Calculated properties

Crystal, Space group, Case, Method, E_vac − E_VBM [eV]
In2AlAsSb2, I-4m2, "(100) surface, 8.8 Å film", r2SCAN+rVV10, 4.92
Ag1 B1 O2(0 0 1) slab, "C2/c, #15", 9.5 Å slab, r2SCAN meta-GGA, 6.58
RbO4I, I41/a, "(001) surface, 12.9 Å film", BLYP, 7.56
Cd4 Hg1 S1 Se4(1 0 0) slab, "Imm2, #44", 6.4 Å slab, BLYP, 5.32